[r²SCAN] CsCrSe2 (R-3m), (11-20) surface, 3.9 Å film: highest spin magnetic moment among all atomic sites = 3.111 μB
[HSE] Cu2Ag2TeO6 (C2/m), (010) surface, 13.2 Å thin film (remark: not the ground state): highest spin magnetic moment among all atomic sites = 0.755 μB
[HSE] NiCdF4 (Cmmm): highest spin magnetic moment among all atomic sites = 1.805 μB
[PBEsol+SOC] Mo2TlNdO8 (P4/nnc) (remark: doubtful): highest spin magnetic moment among all atomic sites = 2.755 μB, maximum absolute site-resolved orbital moment m_orb = 2.803 μB
[HSE] CrNbTe5 (P2_1/m), (010) surface, 5.7 Å thin film: highest spin magnetic moment among all atomic sites = 3.689 μB
[GGA-PBEsol] Fe2Sr2BaSi4O14 (C2): highest spin magnetic moment among all atomic sites = 3.877 μB
[r²SCAN+rVV10] InMnCsCl6 (P312): highest spin magnetic moment among all atomic sites = 4.585 μB
[sX-LDA] Cr2O3 (Immm) (remark: not the ground state): highest spin magnetic moment among all atomic sites = 3.113 μB [lab value: Cr2O3 (R-3c): ordered moment 2.76 μB (for Cr, extrapolated to 0 K)]
[LDA] CsNiC2N2Br (I4/mmm): highest spin magnetic moment among all atomic sites = 1.438 μB
[PBEsol+SOC] chalcopyrite AlCuS2, platinum-on-aluminum substitution (Pt_Al), substitution level 1/8: highest spin magnetic moment among all atomic sites = 0.296 μB, maximum absolute site-resolved orbital moment m_orb = 0.158 μB
[DD-r²SCANH] Tl3OAt (P63/mmc), neutral H interstitial, 30-atom cell (remark: doubtful: differences from other cells or methods may come from unequal k-meshes, smearings or other settings): highest spin magnetic moment among all atomic sites = 0.281 μB
[GGA-PBEsol] NbNiO4 (I4_1md), (110) surface, 9.3 Å thin film: highest spin magnetic moment among all atomic sites = 0.773 μB